First-principles data

According to DD-RSH-CAM, a missing O atom (V_O) in GeAs2O4 in #14 (site 4e at 0.46 0.11 0.75) (remark: further charges may be stable) has a transition level above valence band (+2/0) of 1.60 eV and a transition level below conduction band (+2/0) of 3.40 eV.
According to r2SCAN meta-GGA, the (100) surface of L12 NiPt3 in Pm-3m (ending in NiPt over 2 Pt) has a work function of 5.30 eV.
According to HSE06 hybrid DFT, the (001) surface plane of CsTi2Cl7 in #11 (terminated by CsCl3 over Ti2Cl, from the bulk band edges) has an electron affinity of 3.58 eV.
According to r²SCAN+rVV10 with HSE06 band edges, BaPdTe in #109 has a p type limit above valence band of -0.73 eV and a n type limit below conduction band of -0.42 eV.
At the r²SCAN with HSE06 band edges level, a missing Mg atom (V_Mg) in MgBeS2 in #122 shows a zero phonon line (electron capture at charge -1) of 2.07 eV, a relaxation energy (electron capture at charge -1) of 0.55 eV, a mean phonon energy (electron capture at charge -1) of 52 meV, a lower bound on the Huang Rhys factor (electron capture at charge -1) of 10.5, a classical barrier to nonradiative capture (electron capture at charge -1) of 1.05 eV and an emission peak if radiative (electron capture at charge -1) of 1.52 eV.
At the r²SCAN with HSE06 band edges level, Fe on Sc's site in Sc2Se2S in C2/m (site 4g at 0 0.34 0) shows a zero phonon line (hole capture at charge -1) of 0.89 eV, a relaxation energy (hole capture at charge -1) of 0.34 eV, a mean phonon energy (hole capture at charge -1) of 29 meV, a lower bound on the Huang Rhys factor (hole capture at charge -1) of 11.6, a classical barrier to nonradiative capture (hole capture at charge -1) of 0.23 eV and an emission peak if radiative (hole capture at charge -1) of 0.55 eV.
According to r²SCAN with HSE06 band edges, Sr on Ag's site in Ag3PSe4 in Pmn21 (site 2a at 0 0.16 0, in the growth that favours it most) has a formation energy with Fermi level in mid gap of 1.31 eV.
According to HSE06 hybrid DFT, the (011) surface plane of NaLiCO3 in #1 (terminated by Li over Li2O, from the bulk band edges) has an ionization potential of 6.75 eV.